At the r²SCAN+rVV10 level, Co(CO)3(NO) on Si(100)(2×1) with a single OH and a single H on each dimer, the OH groups aligned on one side of the row (molecularly adsorbed at 0.85 per nm²) (remark: at best metastable, as a reacted form is lower in r2SCAN+rVV10) shows a sum of the net atomic Bader charges over the adsorbate of -0.01 e and a change in vacuum level on adsorption of -0.03 eV.
At the rev-vdW-DF2 level, CHCCH adsorbed on Rh(211) shows a Bader net charge Q_ads of -0.51 e, a work function change upon adsorption at one adsorbate per 1.07 nm² of -0.31 eV and a highest harmonic wavenumber of the adsorbate of 2995 1/cm.
According to rev-vdW-DF2, TiF on Si-terminated C54-TiSi2(111) has a Bader net charge Q_ads of 0.77 e, a work function change upon adsorption at one adsorbate per 1.36 nm² of 0.32 eV and a highest harmonic wavenumber of the adsorbate of 678 1/cm.
At the r²SCAN+rVV10 level, TiI4 adsorbate on NH2/NH-terminated β-Si3N4(0001) (6.0 NH2 nm⁻², 6.0 NH nm⁻²) (molecularly adsorbed at 0.67 per nm²) (remark: a bond of the surface opens) shows a sum of the net atomic Bader charges over the adsorbate of -0.30 e and a change in vacuum level on adsorption of 2.16 eV.
According to rev-vdW-DF2, acac adsorbed on Al/Ni-terminated NiAl(110) (acac: acetylacetonate) has a Bader net charge Q_ads of -0.98 e, a work function change upon adsorption at one adsorbate per 0.94 nm² of -1.10 eV and a highest harmonic wavenumber of the adsorbate of 3108 1/cm.
At the rev-vdW-DF2 level, SiH2N(CH3)2 adsorbed on Si-terminated TaSi2(10-12) shows a Bader net charge Q_ads of -0.43 e, a work function change upon adsorption at one adsorbate per 1.53 nm² of -0.61 eV and a highest harmonic wavenumber of the adsorbate of 3035 1/cm.
At the rev-vdW-DF2 level, Ru(CH2C(CH)CH2)(cymene) adsorbed on Ru(0001) (cymene: p-cymene) shows a Bader net charge Q_ads of -0.30 e, a work function change upon adsorption at one adsorbate per 1.59 nm² of -1.24 eV and a highest harmonic wavenumber of the adsorbate of 3101 1/cm.
At the r²SCAN+rVV10 level, SiF2 adsorbed on α-cristobalite SiO2(101) with 2.4 OSiMe3 and 2.4 OH per nm² (coverage 0.61 per nm², intact) (remark: distant slab atoms move, so it may depend on the cell's size; one of several forms of this termination; at best metastable, as a reacted form is lower in r2SCAN+rVV10) shows a sum of the net atomic Bader charges over the adsorbate of -0.01 e and a change in vacuum level on adsorption of 0.19 eV.